1. (0001̄) face of 4H-SiC terminated by hydrogen, reaction SiH2Cl2(g) + H* → SiH2Cl* + HCl(g) (exchange with a surface group; the two bonds swap partners) at a surface C atom, 0.98 nm² supercell: r²SCAN+rVV10 TS bond length of the new Si-C bond 1.98 Å, TS bond length of the new Cl-H bond 1.74 Å, TS bond length of the scissile Si-Cl bond 2.86 Å, TS bond length of the scissile C-H bond 1.39 Å, lower limit on ν_i of the TS imaginary mode 908 cm⁻¹
2. C14 HfOs₂: r2SCAN meta-GGA lattice constant a 5.177 Å, c 8.536 Å [expt.: a = 5.184, c = 8.468 Å (C14)]
3. Fe⁺ + F + 2e⁻ channel of gas-phase FeF electron ionization: CCSD(T)//ωB97X-D3(BJ) (remark: not checked against measurements; a ground state's spin is unsure) thermodynamic threshold (T = 0 K) 12.58 eV
4. appearance of H⁺ from gaseous ReH₂ under electron impact (co-products: ReH + 2 e⁻): CCSD(T)//ωB97X-D3(BJ) (remark: not checked against measurements; a ground state's spin is unsure) thermodynamic threshold (T = 0 K) 16.20 eV
5. gas-phase dissociative ionization e⁻ + CH2Ph → C7H6⁺ (SMILES [CH]c1ccccc1) + H + 2 e⁻, parent molecule: benzyl radical: PBE0-D3(BJ)//ωB97X-D3(BJ) (remark: not checked against measurements) thermodynamic threshold (T = 0 K) 12.05 eV
6. the reaction CH3NH2* → CH3NH* + H* on Si-terminated IrSi(011) (axes b < a < c): rev-vdW-DF2 (remark: this method missed its lab check) activation energy (E_a) relative to the adsorbed reactant state 0.75 eV, saddle-point energy with respect to the gaseous reactant -0.82 eV
7. adsorbate-free Cu(111), N atom (in C4H13AlN; bonded to 3 C and Al) of reacted AlH3(NEtMe2) (split into C4H13AlN (on Cu) and H (on Cu)), areal coverage of 1.14 per square nanometer: RPBE ΔSCF on r²SCAN+rVV10 geometries (remark: not checked against measurements; other products may be lower; the hole is probably overscreened in this small cell) core-level N 1s binding-energy shift (relative to N bonded to 3 C and Al in gaseous AlH3(NEtMe2), after adding the adsorbate-free surface's work function) -0.42 eV
8. α-quartz SiO2 (P3221), Br on O's site, net spin 0 μB at charge +1 and 1 μB at charge 0: HISS (remark: such values missed their lab check) vertical optical transition energy for electron ionization at q = 0 6.06 eV, E_em for hole capture at q = 0 (vertical, if radiative) 2.91 eV